First-principles data

Crystal	Space group	Functional	G [GPa]	Young modulus [GPa]
KLa4Te5	R-3m	r2SCAN+rVV10	21	54
GdNaOs3Si3	P4/nmm	r2SCAN meta-GGA	55	140
AlMn9	P21	r2SCAN meta-GGA	66	153
BiMoO7V	P21	r2SCAN+rVV10	44	104
Zr5O2	C2/c	r2SCAN meta-GGA	78	200
BaNiO3 (barium nickelate)	R-3m	r2SCAN meta-GGA	47	124
TiMoB2	Amm2	r2SCAN meta-GGA	226	533
Ca4Ni3O10	Pbca	r2SCAN meta-GGA	62	160